First-principles data

1. wurtzite-type AlN with zinc substituted on 8.33% and silicon on 8.33% of the cation sites, film orientation (0001), +1% biaxial strain, single quasi-random Al40Zn4Si4N48 supercell, lowest unconstrained path located for switching 48 formula units: r²SCAN (remark: not checked against measurements) switching barrier E_b 82.3 meV per formula unit
2. polar o-ZrO2 with 3.12% of the cations replaced by Ba and 1.56% of the O sites left vacant as compensation, biaxially strained (-2%) (111) film, single Zr31BaO63 SQS, coherent polarization reversal, O-crossing path through Pbcm (cation planes traversed): GGA-PBEsol (remark: not checked against measurements) switching barrier E_b 112.4 meV per formula unit, energy of the switched state referenced to the as-built state, dopants staying on the same sites -5.1 meV per formula unit, ferroelectric polarization P_s along c, half of the total reversal 2P_s 61.1 μC/cm2
3. polar o-ZrO2 with 6.25% of the cations replaced by Y and 1.56% of the O sites left vacant as compensation, biaxially strained (+2%) (111) film, single Zr30Y2O63 SQS, coherent polarization reversal, O-crossing path through Pbcm (cation planes traversed): r²SCAN (remark: not checked against measurements) switching barrier E_b 158.8 meV per formula unit, energy of the switched state referenced to the as-built state, dopants staying on the same sites -2.3 meV per formula unit, ferroelectric polarization P_s along c, half of the total reversal 2P_s 72.4 μC/cm2
4. polar o-ZrO2 with 6.25% of the cations replaced by Al and 1.56% of the O sites left vacant as compensation, biaxially strained (0%) (001) film, single Zr30Al2O63 SQS, coherent polarization reversal, O-crossing path through Pbcm (cation planes traversed): GGA-PBEsol (remark: not checked against measurements) switching barrier E_b 131.5 meV per formula unit, energy of the switched state referenced to the as-built state, dopants staying on the same sites 13.7 meV per formula unit, ferroelectric polarization P_s along c, half of the total reversal 2P_s 72.1 μC/cm2
5. polar o-Hf0.5Zr0.5O2 with 6.25% of the cations replaced by Y and 1.56% of the O sites left vacant as compensation, (111) thin film, in-plane biaxial strain +2%, one Hf15Zr15Y2O63 quasirandom supercell, homogeneous ferroelectric switching along the polar/spacer layer-exchange path: r²SCAN (remark: not checked against measurements) switching barrier E_b 26.5 meV per formula unit, energy of the switched state referenced to the as-built state, dopants staying on the same sites 7.4 meV per formula unit, ferroelectric polarization P_s along c, half of the total reversal 2P_s 40.4 μC/cm2
6. polar orthorhombic (Pca21) ZrO2 with Ta on 3.12% of the cation sites and N on 1.56% of the anion sites, stress-free, one quasi-random Zr31TaO63N cell, uniform polarization reversal through the tetragonal structure: HSE06 on r2SCAN+rVV10 geometries (remark: not checked against measurements) switching barrier E_b 41.6 meV per formula unit
7. polar o-Hf0.5Zr0.5O2 with 18.8% of the cations replaced by Fe and 4.69% of the O sites left vacant as compensation, zero external stress, single Hf13Zr13Fe6O61 SQS cell, concerted ferroelectric switching via tetragonal geometry: r²SCAN (remark: not checked against measurements; an electronic state is unsure; the tetragonal structure is no minimum here, so the path may pass by others) switching barrier E_b 36.9 meV per formula unit, energy of the switched state referenced to the as-built state, dopants staying on the same sites 13.2 meV per formula unit, ferroelectric polarization P_s along c, half of the total reversal 2P_s 41.5 μC/cm2
8. polar o-ZrO2 with 3.12% of the cations replaced by Mg and 1.56% of the O sites left vacant as compensation, film orientation (001), -1% biaxial strain, single quasi-random Zr31MgO63 supercell, lowest unconstrained path located for switching 32 formula units: r²SCAN (remark: not checked against measurements; the path passes a structure below both polar states) switching barrier E_b 29.9 meV per formula unit